Computed values

With GGA-PBE, we obtain for Ti₂SrCaO₆ (space group P4/mmm, No. 123) an E_f of -3.1 eV per atom. With r2SCAN+SOC, we obtain for Pt₆Ge₂Si (space group P6̄, No. 174) a calculated band gap Eg of 0.0 eV. Calculations on a sheet of Sb4Se5S (+1.6% uniaxial strain in its plane, at right angles to a shortest lattice vector, other dimensions held) with PET-OMat-S (machine-learned potential) yield an E(ε) − E(0) of 0.344 meV atom⁻¹ and a uniaxial stress as force per unit width (positive for tension) of 0.199 N/m. Calculations on Hg₂Cd₄SeS₅ (space group P3m1, No. 156) ((112̄0) in-plane biaxial strain of +4.5%, no out-of-plane cell relaxation) with r²SCAN yield a calculated band gap Eg of 0.3 eV. Calculations on Bi₈Se₃S (space group P3m1, No. 156) (+0.8% [0001] uniaxial strain) with GFN1-xTB (tight binding) (remark: doubtful: it relaxed to a cell whose proportions differ from the given one's by over 8%) yield an average volume per atom of 28 A^3/atom. With GGA-PBEsol, we obtain for silver arsenide (space group Pmm2, No. 25) (remark: without LO-TO splitting) an ω_max(Γ) of 166 1/cm. Calculations on NiPdPt₂Fe₂ (space group Cm, No. 8) with DFT-LDA yield an a-axis lattice constant of 8.161 Å, a b lattice parameter of 3.762 Å, a c lattice constant of 5.219 Å, a mass per unit volume of 14.42 g/cm^3, an average nearest-neighbor distance of 2.589 Å and an interaxial angle β in the conventional cell of 106.5 deg. With r²SCAN, we obtain for TiHfSi₂ (space group Pmmm, No. 47) an E_f of -0.5 eV per atom.